Computed values

Crystal; Space group; System; Theory; Remark; Result
Eu1 In4; -; (110)-oriented film, about 9 Å thick, with Tl for the outermost In; HSE06 hybrid DFT; -; "DOS near E_F (about ±0.2 eV) 0.300 states/eV per atom; largest on-site spin moment 7.015 μ_B"
Co3 U1; C2/m; Rh at the Co position (Rh_Co) (site 1 of 3), 1 in 27; PET-OMat-S (machine-learned potential); -; substitution energy E_sub -0.20 eV
Co1 Ni4 Pt4; I4/mmm; -; r2SCAN meta-GGA; -; "DOS near E_F (about ±0.4 eV) 1.005 states/eV per atom; spin polarization near E_F -59.56 %; largest on-site spin moment 2.145 μ_B"
(010)-oriented As4 B1 Ga2 In1 surface; Cm; 7.8 Å film; HSE06 hybrid DFT; -; E_surf 0.46 J/m²
4H-niobium(IV) selenide; -; Zn at the Nb position (Zn_Nb) (site 2 of 3), 1 in 12; r2SCAN meta-GGA; -; DOS near E_F (about ±0.4 eV) 0.718 states/eV per atom
Hg4 S5 Zn1; I-4m2; -; Stillinger-Weber (force field); -; cell volume per atom 24.0 Å^3/atom
(11-20)-oriented Ag1 Cl6 Cs1 Te1 surface; P312; 10.4 Å film; DFT (PBEsol); -; "average nearest-neighbor distance 2.532 Å; film thickness t from the outermost nuclear positions 11.83 Å; minimum atomic pair distance r_min 2.324 Å"
(010)-oriented Au2 Pd1 Sn4 surface; C2/m; 8.3 Å film; HSE12s; -; DOS near E_F (about ±0.2 eV) 0.437 states/eV per atom
(100)-oriented Sb1 Y2 surface; I4/mmm; 6.6 Å film; HISS+SOC; -; electron work function 3.00 eV
Eu2 I1 P1; R-3m; neutral Eu vacancy defect (Vac_Eu), 28-atom cell, from the pure elements; DFT (PBEsol); -; defect formation enthalpy ΔH_f 2.95 eV
K2SCl6; Fm-3m; -; WC; -; hole effective mass (harmonic mean over directions) 1.861 m₀
Fe8Co2Si; C2/m; -; HSE06 hybrid DFT; -; calculated band-gap energy 0.00 eV
Ba2 O4 Ta1; I4/mmm; -; r2SCAN meta-GGA; -; DOS near E_F (about ±0.2 eV) 0.304 states/eV per atom
La5 Sc1 Zn4; -; (110)-oriented film, about 8 Å thick, with Cu for the outermost Zn; vdW-DF-C09; -; DOS near E_F (about ±0.2 eV) 1.177 states/eV per atom
Na2 Ni1 O3; C2/m; -; HSE06 hybrid DFT; -; "unit-cell parameter a 5.118 Å; lattice constant b 8.879 Å; c lattice constant 5.568 Å; calculated density 4.226 g/cm3; average nearest-neighbor distance 2.007 Å; angle between the a and c axes of the conventional cell 108.5 °"
(110)-oriented Fe1 Mo1 Ta2 surface; Fm-3m; 6.6 Å film; DFT (PBEsol); doubtful; DOS near E_F (about ±0.2 eV) 1.064 states/eV per atom
Pd2 S1 Se1 Te2; -; Cl at the Se position (Cl_Se) in a sheet, 1 in 4; HISS; doubtful; electron work function 6.51 eV
bismuth oxyselenide (Bi2O2Se); C2/c; (100) facet, 12.4 Å film; HISS+SOC; -; CBM depth below vacuum 2.96 eV
Cr3 N8 Ti5; P4mm; C at the N position (C_N) (site 7 of 8), 12.5% C; v2-sregTM; -; "DOS near E_F (about ±0.4 eV) 0.454 states/eV per atom; spin polarization near E_F 10.84 %; net μ_spin per cell 6.123 μ_B; largest on-site spin moment 2.250 μ_B"
Re1 S4 W1; Cm; ultrathin sheet, 1 layer; MS-PBEl; doubtful: it includes the strain energy of another functional's geometry; formation energy per atom -0.43 eV per atom
MgZn3Si2O8; Imm2; Al substituting for Mg, 1 in 4; r2SCAN meta-GGA; -; "calculated widest DOS gap near the Fermi level E_F 2.947 eV; calculated HOMO-LUMO gap 0.000 eV"
palladium diselenide (PdSe2); Pbca; -; HSE06 hybrid DFT; -; calculated HOMO-LUMO gap 0.000 eV
Pt8Bi; C2/m; -; r2SCAN meta-GGA; -; calculated band-gap energy 0.00 eV
Mo1 S6 Sn1 W1; Cm; ultrathin sheet, 2 layers; HSE06+D3; -; ionization potential (IP) 5.92 eV